Relaxed structures from a DFT study of the Se vacancy at the Zn core of the 30° Shockley partial in ZnSe (F-43m)

They can include metastable forms and reference structures, such as a clean host or a free molecule. Learned potentials proposed many of the starting structures, and made any amorphous part.

The defect in the perfect supercell (Se287Zn288), relaxed in r2SCAN:
575
Lattice="20.8208 -19.63 0 20.8208 19.63 0 0 0 16.0279" pbc="T T T"
Se 23.134 -13.906 -0.001
Zn 18.506 -13.091 -0.001
Se 11.569 -10.639 0
Se 18.509 -10.636 -0.001
Zn 13.882 -9.817 0
Zn 20.823 -9.815 -0.001
Se 13.882 -7.362 0
Se 20.826 -7.36 0
Zn 9.253 -6.546 0
Zn 16.196 -6.542 0
Zn 23.141 -6.542 -0.001
Se 9.251 -4.091 0
Se 16.198 -4.087 0
Se 23.15 -4.088 0
Zn 4.615 -3.275 0
Zn 11.565 -3.27 0
Zn 18.513 -3.268 0
Zn 25.467 -3.273 0
Se 4.62 -0.82 -0.001
Se 11.565 -0.815 0
Se 18.508 -0.812 0.001
Se 25.455 -0.819 -0.001
Zn 6.935 0.001 -0.001
Zn 13.879 0.006 0
Zn 20.824 0.002 0.001
Se 27.765 2.448 -0.001
Se 6.939 2.457 -0.001
Se 13.879 2.462 -0.001
Se 20.821 2.456 0.001
Zn 9.252 3.281 -0.002
Zn 16.191 3.285 0
Zn 23.137 3.271 0.001
Zn 30.083 3.254 0
Se 9.255 5.737 -0.002
Se 23.135 5.725 0.001
Se 30.079 5.71 0
Zn 18.506 6.55 -0.001
Zn 25.45 6.54 0.001
Zn 32.39 6.536 0
Se 18.504 9.003 0
Se 25.448 8.994 0.001
Zn 20.819 9.816 0.001
Zn 27.763 9.808 0.001
Se 20.814 12.269 0
Se 27.76 12.264 0.001
Zn 16.171 13.103 -0.001
Zn 23.128 13.085 -0.001
Se 33.533 -4.081 1.9
Zn 19.662 -16.359 2.003
Se 19.665 -13.905 2.003
Se 26.603 -13.905 2.002
Zn 15.038 -13.093 2.001
Zn 21.979 -13.085 2.002
Se 15.039 -10.637 2.002
Se 21.983 -10.631 2.002
Se 28.918 -10.631 2.003
Zn 10.412 -9.82 2.004
Zn 17.352 -9.815 2.002
Zn 24.297 -9.812 2.001
Zn 31.228 -9.803 2.006
Se 10.411 -7.364 2.004
Se 17.355 -7.36 2.003
Se 24.304 -7.357 2.001
Se 31.235 -7.355 1.997
Zn 12.725 -6.543 2.004
Zn 19.669 -6.54 2.003
Zn 26.619 -6.54 1.999
Zn 33.551 -6.527 1.992
Se 5.775 -4.093 2.003
Se 12.724 -4.088 2.004
Se 19.673 -4.085 2.004
Se 26.658 -4.087 1.986
Zn 8.09 -3.273 2.003
Zn 15.039 -3.268 2.004
Zn 21.99 -3.271 2.004
Zn 28.993 -3.28 1.963
Zn 35.844 -3.284 1.991
Se 1.143 -0.822 1.999
Se 8.093 -0.818 2.002
Se 15.037 -0.813 2.004
Se 21.983 -0.816 2.005
Se 28.936 -0.831 1.988
Se 35.853 -0.825 1.997
Zn 31.265 -0.068 1.963
Zn 3.459 -0.004 2.001
Zn 10.407 0.004 2.002
Zn 17.351 0.008 2.004
Zn 24.299 -0.002 2.004
Zn 38.159 -0.002 2.006
Se 31.248 2.402 1.986
Se 3.464 2.451 2.002
Se 10.408 2.459 2.002
Se 17.348 2.463 2.003
Se 24.294 2.452 2.005
Se 38.17 2.452 2.003
Zn 5.778 3.271 2.002
Zn 12.721 3.283 2.001
Zn 19.664 3.276 2.005
Zn 26.61 3.265 2.004
Zn 33.547 3.257 1.999
Se 12.72 5.74 1.999
Se 19.662 5.73 2.004
Se 26.607 5.72 2.005
Se 33.547 5.713 2.001
Zn 8.095 6.546 2.003
Zn 21.977 6.543 2.005
Zn 28.924 6.532 2.005
Zn 15.027 6.579 1.993
Se 15.015 9.041 1.977
Se 21.975 8.998 2.005
Se 28.92 8.987 2.005
Zn 17.339 9.827 1.997
Zn 24.29 9.813 2.005
Se 17.334 12.28 1.994
Se 24.286 12.267 2.004
Zn 19.649 13.092 1.997
Zn 26.602 13.082 2.004
Se 19.616 15.545 1.977
Zn 21.941 16.354 1.993
Se 20.819 -17.177 4.007
Zn 23.132 -16.359 4.006
Se 16.197 -13.904 4.006
Se 23.134 -13.905 4.006
Zn 18.51 -13.085 4.006
Zn 25.447 -13.087 4.006
Se 11.57 -10.64 4.006
Se 18.511 -10.63 4.006
Se 25.448 -10.633 4.007
Zn 13.883 -9.817 4.006
Zn 20.826 -9.811 4.006
Zn 27.761 -9.816 4.007
Se 13.883 -7.362 4.007
Se 20.829 -7.357 4.006
Se 27.766 -7.363 4.006
Zn 30.081 -6.552 4.002
Zn 9.252 -6.547 4.008
Zn 16.197 -6.541 4.007
Zn 23.145 -6.541 4.005
Se 9.248 -4.092 4.008
Se 16.2 -4.085 4.008
Se 23.162 -4.087 4.002
Se 30.092 -4.098 3.997
Se 36.998 -4.086 4
Zn 4.609 -3.276 4.004
Zn 11.563 -3.271 4.007
Zn 18.515 -3.266 4.009
Zn 25.485 -3.277 3.993
Zn 32.402 -3.281 3.958
Se 4.618 -0.821 4.005
Se 11.564 -0.816 4.006
Se 18.509 -0.811 4.009
Se 25.465 -0.823 4.003
Se 32.402 -0.831 3.997
Se 39.323 -0.818 4.006
Zn 6.933 -0.003 4.006
Zn 13.878 0.006 4.006
Zn 20.826 0.002 4.009
Zn 27.782 -0.014 4
Zn 34.712 -0.003 4.001
Zn 41.636 0 4.006
Se 27.773 2.44 4.003
Se 6.936 2.452 4.006
Se 13.877 2.462 4.005
Se 20.822 2.457 4.009
Se 34.706 2.45 4.006
Zn 30.094 3.239 3.993
Zn 9.249 3.272 4.006
Zn 16.188 3.289 4.004
Zn 23.138 3.27 4.01
Zn 37.017 3.272 4.007
Se 9.251 5.726 4.006
Se 16.182 5.747 3.999
Se 23.134 5.725 4.009
Se 30.084 5.699 4.002
Zn 11.563 6.548 4.006
Zn 25.451 6.538 4.009
Zn 32.392 6.534 4.005
Zn 18.501 6.552 4.005
Se 11.564 9.001 4.006
Se 18.496 9.007 4.003
Se 25.447 8.993 4.009
Zn 13.874 9.828 4.002
Zn 20.812 9.82 4.005
Zn 27.763 9.806 4.01
Se 13.871 12.282 4.001
Se 20.808 12.274 4.003
Se 27.759 12.262 4.009
Zn 16.185 13.092 4.005
Zn 23.124 13.087 4.005
Se 23.111 15.541 3.999
Zn 18.492 16.359 4.002
Zn 19.664 -16.357 6.01
Se 19.665 -13.903 6.01
Se 26.602 -13.906 6.01
Zn 15.04 -13.086 6.01
Zn 21.978 -13.085 6.01
Se 15.041 -10.632 6.01
Se 21.98 -10.631 6.01
Se 28.917 -10.634 6.01
Zn 17.355 -9.812 6.01
Zn 24.293 -9.814 6.01
Se 10.411 -7.366 6.01
Se 17.357 -7.357 6.01
Se 24.298 -7.36 6.01
Se 31.231 -7.362 6.01
Zn 12.725 -6.544 6.01
Zn 19.672 -6.538 6.01
Zn 26.613 -6.546 6.01
Zn 33.541 -6.534 6.011
Se 5.768 -4.092 6.01
Se 12.724 -4.089 6.01
Se 19.682 -4.083 6.01
Se 26.626 -4.092 6.01
Se 33.534 -4.082 6.01
Zn 8.085 -3.275 6.01
Zn 15.038 -3.267 6.01
Zn 22.003 -3.272 6.01
Zn 28.942 -3.28 6.01
Zn 35.848 -3.271 6.01
Se 1.15 -0.819 6.01
Se 8.09 -0.82 6.01
Se 15.036 -0.812 6.01
Se 21.989 -0.817 6.01
Se 28.933 -0.828 6.01
Se 35.859 -0.818 6.01
Zn 3.464 -0.002 6.01
Zn 10.405 0 6.01
Zn 17.349 0.012 6.01
Zn 24.307 -0.007 6.01
Zn 31.248 -0.019 6.01
Zn 38.171 0.001 6.01
Se 24.301 2.448 6.01
Se 31.243 2.436 6.01
Se 3.467 2.452 6.01
Se 10.406 2.454 6.01
Se 17.344 2.469 6.01
Se 38.172 2.454 6.01
Zn 5.781 3.27 6.01
Zn 12.719 3.276 6.01
Zn 19.661 3.278 6.01
Zn 26.618 3.259 6.01
Zn 33.551 3.266 6.01
Se 12.719 5.73 6.01
Se 19.657 5.733 6.01
Se 26.611 5.715 6.01
Se 33.549 5.721 6.01
Zn 8.095 6.543 6.01
Zn 21.974 6.547 6.01
Zn 28.93 6.52 6.01
Zn 15.031 6.556 6.01
Se 15.027 9.011 6.011
Se 21.969 9.002 6.01
Se 28.923 8.979 6.01
Zn 10.409 9.816 6.01
Zn 17.343 9.822 6.011
Zn 24.286 9.814 6.01
Zn 31.233 9.808 6.01
Se 17.34 12.275 6.011
Se 24.281 12.269 6.01
Zn 19.655 13.09 6.011
Zn 26.598 13.083 6.01
Se 19.648 15.544 6.011
Zn 21.964 16.357 6.01
Se 20.819 -17.177 8.014
Zn 23.132 -16.359 8.014
Se 16.197 -13.904 8.014
Se 23.134 -13.905 8.014
Zn 18.51 -13.085 8.014
Zn 25.447 -13.087 8.014
Se 11.57 -10.64 8.015
Se 18.511 -10.63 8.014
Se 25.448 -10.633 8.014
Zn 13.883 -9.817 8.015
Zn 20.826 -9.812 8.015
Zn 27.761 -9.816 8.014
Se 13.883 -7.362 8.014
Se 20.829 -7.357 8.015
Se 27.766 -7.363 8.015
Zn 30.081 -6.552 8.019
Zn 9.252 -6.547 8.013
Zn 16.197 -6.541 8.014
Zn 23.145 -6.541 8.016
Se 9.248 -4.092 8.013
Se 16.2 -4.085 8.013
Se 23.161 -4.087 8.019
Se 30.092 -4.098 8.023
Se 36.998 -4.086 8.021
Zn 4.609 -3.276 8.017
Zn 11.563 -3.271 8.014
Zn 18.515 -3.266 8.011
Zn 25.484 -3.277 8.027
Se 4.618 -0.821 8.016
Se 11.564 -0.816 8.014
Se 18.51 -0.811 8.012
Se 25.465 -0.823 8.018
Se 32.402 -0.831 8.023
Se 39.323 -0.818 8.015
Zn 6.933 -0.003 8.015
Zn 13.878 0.006 8.014
Zn 20.826 0.002 8.012
Zn 27.782 -0.014 8.021
Zn 34.712 -0.003 8.019
Zn 41.636 0 8.014
Se 27.773 2.44 8.018
Se 6.936 2.452 8.015
Se 13.877 2.462 8.015
Se 20.822 2.457 8.012
Se 34.706 2.45 8.015
Zn 30.094 3.239 8.027
Zn 9.249 3.272 8.014
Zn 16.188 3.289 8.017
Zn 23.138 3.27 8.011
Zn 37.017 3.272 8.014
Se 9.251 5.726 8.014
Se 16.182 5.747 8.022
Se 23.134 5.725 8.011
Se 30.084 5.7 8.019
Zn 11.563 6.548 8.014
Zn 25.451 6.538 8.011
Zn 32.392 6.534 8.016
Zn 18.501 6.552 8.016
Se 11.564 9.001 8.015
Se 18.496 9.007 8.018
Se 25.447 8.993 8.012
Zn 13.874 9.829 8.019
Zn 20.812 9.82 8.016
Zn 27.763 9.806 8.011
Se 13.871 12.282 8.021
Se 20.808 12.274 8.018
Se 27.759 12.262 8.012
Zn 16.185 13.092 8.016
Zn 23.124 13.087 8.016
Se 23.111 15.541 8.022
Zn 18.492 16.359 8.019
Zn 32.402 -3.281 8.062
Zn 19.662 -16.359 10.017
Se 19.665 -13.905 10.018
Se 26.603 -13.905 10.018
Zn 15.038 -13.093 10.019
Zn 21.979 -13.085 10.018
Se 15.039 -10.637 10.018
Se 21.983 -10.631 10.019
Se 28.918 -10.631 10.018
Zn 10.412 -9.82 10.017
Zn 17.352 -9.815 10.018
Zn 24.297 -9.812 10.019
Zn 31.228 -9.803 10.015
Se 10.411 -7.364 10.017
Se 17.355 -7.36 10.018
Se 24.304 -7.357 10.02
Se 31.235 -7.355 10.024
Zn 12.725 -6.543 10.017
Zn 19.669 -6.54 10.018
Zn 26.619 -6.54 10.021
Zn 33.551 -6.527 10.03
Se 5.775 -4.093 10.018
Se 12.724 -4.088 10.017
Se 19.673 -4.085 10.017
Se 26.658 -4.087 10.035
Zn 8.09 -3.273 10.017
Zn 15.039 -3.268 10.017
Zn 21.99 -3.271 10.016
Zn 35.844 -3.284 10.03
Se 1.142 -0.822 10.021
Se 8.093 -0.818 10.018
Se 15.037 -0.813 10.017
Se 21.983 -0.816 10.016
Se 28.936 -0.831 10.032
Se 35.853 -0.824 10.024
Zn 3.459 -0.004 10.019
Zn 10.407 0.004 10.018
Zn 17.351 0.008 10.016
Zn 24.299 -0.002 10.017
Zn 38.16 -0.002 10.015
Se 31.248 2.402 10.035
Se 3.464 2.45 10.019
Se 10.408 2.459 10.019
Se 17.348 2.463 10.017
Se 24.294 2.452 10.016
Se 38.17 2.452 10.017
Zn 5.778 3.271 10.018
Zn 12.721 3.283 10.019
Zn 19.664 3.276 10.016
Zn 26.61 3.265 10.017
Zn 33.547 3.257 10.021
Se 12.72 5.74 10.021
Se 19.662 5.73 10.017
Se 26.607 5.72 10.016
Se 33.547 5.713 10.02
Zn 8.095 6.546 10.017
Zn 21.977 6.543 10.016
Zn 28.924 6.532 10.016
Zn 15.027 6.58 10.028
Se 15.015 9.041 10.044
Se 21.975 8.998 10.016
Se 28.92 8.987 10.016
Zn 17.339 9.827 10.024
Zn 24.29 9.813 10.016
Se 17.334 12.28 10.027
Se 24.286 12.267 10.017
Zn 19.649 13.092 10.024
Zn 26.602 13.082 10.017
Se 19.616 15.545 10.044
Zn 21.941 16.354 10.028
Se 33.533 -4.081 10.12
Zn 28.992 -3.28 10.057
Zn 31.264 -0.067 10.057
Se 20.812 -17.183 12.022
Zn 23.127 -16.361 12.023
Se 16.194 -13.915 12.023
Se 23.134 -13.906 12.022
Zn 18.506 -13.091 12.022
Zn 25.448 -13.084 12.022
Se 11.569 -10.639 12.021
Se 18.509 -10.636 12.022
Se 25.456 -10.629 12.023
Zn 13.882 -9.817 12.021
Zn 20.823 -9.815 12.022
Zn 27.77 -9.808 12.024
Se 13.882 -7.362 12.021
Se 20.826 -7.36 12.021
Se 27.778 -7.354 12.025
Zn 9.253 -6.546 12.021
Zn 16.196 -6.542 12.021
Zn 23.141 -6.542 12.021
Zn 30.087 -6.531 12.036
Se 9.251 -4.091 12.021
Se 16.198 -4.087 12.021
Se 23.15 -4.088 12.021
Zn 4.615 -3.275 12.021
Zn 11.565 -3.27 12.021
Zn 18.513 -3.268 12.02
Zn 25.467 -3.273 12.021
Se 4.62 -0.82 12.022
Se 11.565 -0.815 12.021
Se 18.508 -0.812 12.02
Se 25.455 -0.819 12.021
Se 39.304 -0.827 12.023
Zn 6.935 0.001 12.021
Zn 13.879 0.006 12.021
Zn 20.824 0.002 12.02
Zn 27.77 -0.006 12.03
Zn 34.693 -0.017 12.036
Zn 41.622 -0.008 12.024
Se 27.765 2.448 12.021
Se 34.7 2.435 12.025
Se 6.939 2.457 12.022
Se 13.879 2.462 12.021
Se 20.821 2.456 12.02
Zn 9.252 3.281 12.022
Zn 16.191 3.285 12.021
Zn 23.137 3.271 12.02
Zn 30.083 3.254 12.021
Zn 37.011 3.259 12.024
Se 9.255 5.737 12.022
Se 16.189 5.742 12.023
Se 23.135 5.725 12.02
Se 30.079 5.71 12.02
Zn 18.506 6.55 12.021
Zn 25.45 6.54 12.019
Zn 32.39 6.536 12.021
Zn 11.566 6.565 12.024
Se 11.566 9.024 12.023
Se 18.504 9.003 12.021
Se 25.448 8.994 12.02
Zn 20.819 9.816 12.02
Zn 27.763 9.808 12.02
Se 20.814 12.269 12.021
Se 27.76 12.264 12.02
Zn 16.171 13.103 12.022
Zn 23.128 13.085 12.021
Se 23.118 15.539 12.023
Se 30.186 -4.085 12.071
Se 36.909 -4.082 12.086
Se 32.421 -0.926 12.072
Zn 13.858 9.891 12.054
Se 13.837 12.367 12.087
Zn 18.43 16.354 12.054
Zn 32.586 -3.413 12.352
Zn 19.64 -16.382 14.024
Se 19.657 -13.922 14.024
Se 26.616 -13.892 14.024
Zn 15.038 -13.092 14.024
Zn 21.97 -13.095 14.024
Se 15.039 -10.637 14.024
Se 21.979 -10.638 14.024
Se 28.952 -10.595 14.024
Zn 10.412 -9.819 14.024
Zn 17.352 -9.815 14.024
Zn 24.293 -9.816 14.024
Zn 31.269 -9.742 14.024
Se 10.411 -7.364 14.024
Se 17.354 -7.36 14.024
Se 24.298 -7.361 14.024
Se 31.31 -7.266 14.024
Zn 12.725 -6.543 14.024
Zn 19.668 -6.541 14.024
Zn 26.613 -6.542 14.024
Zn 33.543 -6.12 14.026
Se 5.776 -4.092 14.024
Se 12.724 -4.088 14.024
Se 19.672 -4.086 14.024
Se 26.627 -4.089 14.024
Zn 35.462 -3.411 14.025
Zn 8.091 -3.272 14.024
Zn 15.039 -3.268 14.024
Zn 21.989 -3.271 14.024
Zn 28.944 -3.287 14.025
Se 35.795 -0.924 14.024
Se 1.145 -0.821 14.024
Se 8.094 -0.817 14.024
Se 15.037 -0.813 14.024
Se 21.981 -0.817 14.024
Se 28.93 -0.827 14.024
Zn 38.116 -0.061 14.024
Zn 3.462 0 14.024
Zn 10.407 0.004 14.024
Zn 17.351 0.007 14.024
Zn 24.296 -0.002 14.024
Zn 31.254 -0.021 14.025
Se 31.238 2.431 14.024
Se 38.147 2.408 14.024
Se 3.469 2.455 14.024
Se 10.409 2.46 14.024
Se 17.348 2.463 14.024
Se 24.293 2.453 14.024
Zn 5.784 3.281 14.024
Zn 12.722 3.283 14.024
Zn 19.664 3.275 14.024
Zn 26.608 3.268 14.024
Zn 33.546 3.262 14.024
Se 12.722 5.74 14.024
Se 19.663 5.729 14.024
Se 26.606 5.722 14.024
Se 33.546 5.716 14.024
Zn 21.978 6.544 14.024
Zn 28.923 6.532 14.024
Zn 8.109 6.574 14.024
Zn 15.032 6.567 14.024
Se 15.032 9.026 14.024
Se 21.976 8.998 14.024
Se 28.92 8.988 14.024
Zn 17.351 9.83 14.024
Zn 24.291 9.812 14.024
Se 17.337 12.278 14.025
Se 24.288 12.267 14.024
Zn 19.651 13.081 14.024
Zn 26.603 13.083 14.024
Se 19.636 15.536 14.024
Zn 21.955 16.355 14.024
Zn 32.591 -3.417 15.691
Se 20.812 -17.183 16.026
Zn 23.127 -16.361 16.026
Se 16.194 -13.915 16.026
Zn 25.448 -13.084 16.026
Se 25.456 -10.629 16.026
Zn 27.77 -9.808 16.025
Se 27.778 -7.354 16.024
Zn 30.087 -6.53 16.013
Se 30.188 -4.085 15.977
Se 36.909 -4.082 15.963
Se 32.422 -0.928 15.977
Se 39.304 -0.827 16.026
Zn 27.77 -0.006 16.019
Zn 34.693 -0.017 16.013
Zn 41.622 -0.008 16.024
Se 34.7 2.434 16.024
Zn 37.011 3.259 16.025
Se 16.189 5.742 16.026
Zn 11.566 6.565 16.025
Se 11.566 9.023 16.026
Zn 13.858 9.89 15.995
Se 13.837 12.366 15.963
Se 23.118 15.539 16.026
Zn 18.43 16.354 15.995
